Calculated properties

crystal, space group, case, functional, remark, result
freestanding (110)-oriented tetragonal HfO2 (P42/nmc) thin film with a thickness of 2 cation layers, -, "indexed on a 3.6 × 3.6 × 5.2 Å cell, with 2 × (O replaced by 2 F) on each face per 26 Å² cell", r2SCAN on r2SCAN+rVV10 geometries, "not checked against measurements; the film left that phase as it relaxed, and what it became depends on the search; the bare film was held to its symmetry", E(products) − E(reactants) per O replaced by 2 F when the clean slab reacts with HF and liberates H2O -3.755 eV
entrance-channel complex of the gas-phase HfI4 + SiH3 → HfI3 + SiH3I abstraction, -, doublet, ωB97X-D3(BJ), -, Hf–I distance (bond broken in the reaction) 2.66 angstrom; bond order (Mayer) of the Hf–I bond broken on going from reactants to products 1.16; separation of the silicon and iodine atoms between which the reaction forms a bond 3.40 angstrom; bond order (Mayer) of the Si–I bond formed on going from reactants to products 0.10
gaseous SiCl2(py), -, name: dichloro(pyridine)silicon, binary-encounter-Bethe (BEB) theory on Hartree-Fock orbitals with an ωB97M-V threshold, not checked against measurements, total cross section for ionization by electron impact at 70 eV 21.2 Å²; total cross section for ionization by electron impact at 100 eV 20.4 Å²; total cross section for ionization by electron impact at 200 eV 15.9 Å²; total cross section for ionization by electron impact at 500 eV 9.20 Å²; total cross section for ionization by electron impact at 1000 eV 5.55 Å²
gas-phase dissociation Ru(EtCp)Et(CO)2 → Ru(EtCp)(CO)2 + C2H5, -, -, ωB97M-V//ωB97X-D3(BJ), not checked against measurements, bond dissociation energy at 0 K 2.20 eV
electron-induced heterolytic cleavage C2F3 → C2F2⁺ + F⁻ in the gas phase, -, parent molecule: trifluorovinyl radical, PBE0-D3(BJ)//ωB97X-D3(BJ), not checked against measurements, 0 K thermochemical limit for the reaction 10.92 eV
orthorhombic (Pca2_1) Hf0.5Zr0.5O2(001) ferroelectric capacitor with W(110) electrodes at zero bias, -, "8 cation planes thick, ordered alloy, bcc W strained to fit the film, abrupt single-domain model, polarization counted from cubic fluorite, with 1 O removed for each outermost cation at its top interface, at the top electrode", TASK on r2SCAN+rVV10 geometries, the same calculation in r2SCAN+rVV10 missed its lab check; includes any change in the interface's bonding, change in electron Schottky barrier height on polarization reversal (P away from minus toward the electrode) 1.23 eV
Al, Fm-3m, "Ru-Ru pair (Ru on Al's site), 108-site supercell", DFT (r2SCAN), "this method missed its lab check on indium's pairs in Cu and Ag; the interaction reaches far, so further shells and periodic images may matter; may not be converged with the k-mesh", binding energy of the lowest-energy configuration found (positive = attractive) 0.086 eV
pristine p(2×2)-reconstructed Si(100) with buckled dimers, -, "C atom (bonded to 3 H and Al, and to Si of the surface) of intact adsorbed AlHMe2, coverage 0.85 per nm²", r2SCAN ΔSCF on r2SCAN+rVV10 geometries, "its lab check passed, but had no case like this; at best metastable, as a reacted form is lower", "C 1s core-level binding energy (CLBE, from the surface's pre-adsorption vacuum level, aligned to one measured peak) 290.28 eV"
clean Ru(0001), -, "(cyclopentadienyl)trimethoxohafnium adsorbed on a full inhibitor layer of butanethiol (bound by BuSH → C4H9S* + ½ H2; 5.7 per nm²), 1.57 nm² cell", optB88-vdW//r2SCAN+rVV10, not checked against measurements, "energy of molecular adsorption, with negative values meaning bound -0.71 eV"
Ge, Fd-3m, "intrinsic stacking fault on (111), under 2% tensile biaxial strain in the plane", DFT (r2SCAN), not checked against measurements, planar fault energy 97.5 mJ/m²
"fluorinated α-Al2O3(0001), with 10.2 F per nm²", -, "reaction Al(py)* + 3 F* → Al vacancy + AlF3(py)(g) (py = pyridine) at a top Al atom (originally bonded to 3 F and 3 O), in a rebuilt form of the surface, 1.37 nm² cell", RPBE//r2SCAN+rVV10, "not checked against measurements; a state may be metastable; the starting site has a lower form; the surface has many rebuilt forms, and lower ones may exist", E_des of the etch product 2.68 eV
"dried amorphous SiO2, with strained, exposed Si and 1.4 free OH per nm²", -, "O atom (in C5H7O2; bonded to C, and to Si of the surface; O-C 1.27 Å, O-surface Si 1.92 Å) of reacted acetylacetone (enol) (split into C5H7O2 (on Si) and H (on O)), coverage 0.69 per nm²", r2SCAN ΔSCF on r2SCAN+rVV10 geometries, "not checked against measurements; one small patch, and a learned potential made the glass; the surface is metastable, as it has a lower form; other products may be lower", shift in oxygen 1s binding energy from that of oxygen bonded to carbon in acetylacetone vapor 1.25 eV; initial-state part of the O 1s shift (relative to O bonded to C in gaseous Hacac) 2.13 eV; final-state (screening) part of the O 1s shift (relative to O bonded to C in gaseous Hacac) -0.88 eV
the aqueous cleavage of the Si-O bond of Si(OSiH3)3-OH (a cluster model of SiO2) by H2F3⁻, -, "3 further explicit waters, etchant at 1 mol/L, associative path", B3LYP-D4/C-PCM, this method missed its lab check, free energy rise between the two structures that determine the ωB97M-V barrier (25 °C) 66.0 kJ/mol
reaction IrH2F(g) → IrHF(g) + H(g), -, -, r2SCAN-D4//ωB97X-D3(BJ), not checked against measurements; a ground state's spin is unsure, bond dissociation energy at 0 K 3.23 eV
hexagonal tantalum nitride (TaN), P-6m2, "free-standing (0001) nanofilm (thickness 0.43 nm), 3 atomic layers, both faces Ta-terminated", PBEsol on rescaled r2SCAN geometries, functionals differ widely on its moments, maximum atomic magnetic moment 0.00 Bohr magnetons
charge-compensated Y/Ce co-doped polar orthorhombic Hf0.5Zr0.5O2 (Pca2_1) with Y on 12.5% and Ce on 6.25% of cation sites and vacancies on 3.12% of O sites, -, "stress-free, one quasi-random Hf13Zr13Y4Ce2O62 cell, uniform polarization reversal with oxygen crossing the cation planes, through Pbcm", r2SCAN+rVV10, not checked against measurements; the polar phase is strongly distorted; a more distorted form of the stress-free polar phase is lower, "polarisation switching barrier 137.7 meV per formula unit; energy offset of the reversed-polarization state from the starting state, without dopant migration 52.5 meV per formula unit; Ps along c (ΔP/2) 75.4 μC cm⁻²"
reaction Ir(Me-amd)(CO)2* → Ir(Me-amd)(CO)* + CO* on Al/Ir-terminated IrAl(110), -, "Me-amd: N,N'-dimethylacetamidinate", harmonic transition-state theory on r2SCAN+rVV10//rev-vdW-DF2, the same calculation in rev-vdW-DF2 missed its lab check on barriers, "log10 of the forward rate coefficient in s⁻¹ at 200 °C 10.2; log10 of the forward rate coefficient in s⁻¹ at 300 °C 10.9; log10 of the forward rate coefficient in s⁻¹ at 400 °C 11.3; lg(k_rev/s⁻¹) at 300 °C, site-normalised, unit coverages 2.1; log10 of the reactive sticking coefficient at 300 °C 0.0"
otherwise H-saturated Ge(001)(2×1), -, "reaction Cl* + H* → HCl(g) (recombinative desorption) at the two atoms of one dimer (Ge-Cl and Sn-H), 2.56 nm² cell", HSE06-D3(BJ)//r2SCAN+rVV10, not checked against measurements, reaction energy ΔEr to the isolated products 1.71 eV; surface reaction energy excluding product desorption 1.39 eV; product desorption energy 0.32 eV
Si-terminated ZrSi2(021) surface with an adsorbed CH layer (lattice constants c < a < b), -, 0.92 nm² cell, r2SCAN+rVV10//rev-vdW-DF2, not checked against measurements, "adlayer formation energy per adsorbate at 1.1/nm², with gaseous CH4 and H2 as reference states 0.73 eV; adlayer formation energy per adsorbate at 4.4/nm², with gaseous CH4 and H2 as reference states 0.94 eV; adlayer formation energy per adsorbate at 6.6/nm², with gaseous CH4 and H2 as reference states 1.24 eV"
prereaction complex for the insertion TaBr5(g) + SiH2(g) → Ta(SiH2Br)Br4(g), -, singlet, r2SCAN-D4//ωB97X-D3(BJ), not checked against measurements, ΔH_298 with respect to the isolated reactants -126.8 kJ/mol
neutral Sc–O bond hydrolysis in Sc(OH)F(H2O)–OSc(OH)2(H2O) (Sc2O3 cluster model) in water, -, "3 further explicit waters, in pure water, hydrolysis", r2SCAN-D4/SMD//B3LYP-D4, "this method missed its lab check; the metal has fewer neighbors than in many solids, so may react far more easily than its film; the metal may hold too few waters; ωB97M-V's barriers on metals are below measured ones; forms with a further bridge, which can be much lower, were left out", activation free energy at 25 °C (largest rise from the reactants or any earlier minimum) 38.8 kJ/mol; log10 of the Eyring rate constant per bond (s⁻¹) in pure water at 25 °C 6.0
a single Cl adatom on monolayer WSe2, -, -, r2SCAN+rVV10, -, "nearest-neighbor Se distance at the lowest-energy site 2.56 angstrom; adatom height at the lowest-energy site, relative to the outermost atom of the clean surface 2.48 angstrom; Bader charge in the most favourable adsorption site -0.40 e; absolute Hirshfeld spin moment of the adatom at its most stable site 0.47 Bohr magnetons"
gaseous GaMe(nPr), -, name: methyl(propyl)gallium, ωB97M-V without VV10//ωB97X-D3(BJ), not checked against measurements, mean static electronic polarizability volume α′ 13.5 Å^3
"amorphous mixed oxide of indium, gallium and zinc in the atomic proportions 1:1:2", -, "O atom (neighbours Zn at 1.88 Å (which has 4 O), In at 2.18 Å (6 O), In at 2.18 Å (6 O), In at 2.27 Å (6 O); 2.42 Å from the defect) with the most spin in its sphere at interstitial H (charge 0; as H on metal; nearest metals Zn at 1.7 Å, In at 1.8 Å, Zn at 2.7 Å, Ga at 3.3 Å and In at 3.4 Å)", LAK on r2SCAN geometries, a learned potential made the glass; the structure isn't a minimum in HSE06; this form is never the stable one in HSE06, ¹⁷O isotropic hfcc -34.0 MHz; ¹⁷O hyperfine coupling Axx (smallest-magnitude principal value) 0.0 MHz; ¹⁷O hyperfine principal value (intermediate in magnitude) 1.0 MHz; ¹⁷O hyperfine principal value (largest in magnitude) -102 MHz